| Formula | Space group | Case | Theory | Result |
|---|---|---|---|---|
| MgNi3Ge2 | P6mm | - | DFT (PBEsol) | net magnetic moment 0.00 μB/atom |
| KBaHfNbO6 | F-43m | - | G0W0@r2SCAN | theoretical excess of the least direct gap over the band gap by G0W0, before the exciton 0.00 eV |
| LaSbO4 (lanthanum orthoantimonate) | P2_1/c | (210) surface | DFT (r2SCAN) | surface energy 1.18 J/m2 |
| ScIr(BO3)2 | R-3 | temperature: 300 | hybrid DFT (HSE06) | lattice thermal conductivity in its best direction at 300 K by the Boltzmann equation in HSE06 28.43 W/(m K); mean lattice thermal conductivity with one isotope of each element at 300 K by the Boltzmann equation in HSE06 25.46 W/(m K); share of the heat-carrying phonons' scattering that is by four-phonon collisions at 300 K by the Boltzmann equation in HSE06 2.5 %; free path beyond which half of the heat is carried at 300 K by the Boltzmann equation in HSE06 79.5 nm; lattice thermal conductivity along a at 300 K by the Boltzmann equation in HSE06 28.43 W/(m K); lattice thermal conductivity along b at 300 K by the Boltzmann equation in HSE06 28.43 W/(m K) |
| Cs2TlPbF6 | Fm-3m | - | r2SCAN+rVV10 | density 6.16 g/cm³; energy above competing phases 74 meV/atom; cohesive energy 3.77 eV/atom; states at Fermi level 0.26 per eV per atom |
| MgRu2Ir3 | Pmn2_1 | - | DFT (r2SCAN) | density 15.72 g/cm³; energy above competing phases 42 meV/atom; cohesive energy 6.10 eV/atom; states at Fermi level 0.74 per eV per atom |
| Ag2AlBSe4 | I-4 | - | perturbation theory (r2SCAN) | electronic permittivity, as AMSET was given it 7.0 |
| CuAu2TaTe4 | P-42m | carriers: holes | PBEsol, with HSE06's band energies | acoustic phonons' share of the holes' resistance, to the nearest 5% 15 %; holes' density-of-states mass on HSE06's bands 0.38 mₑ |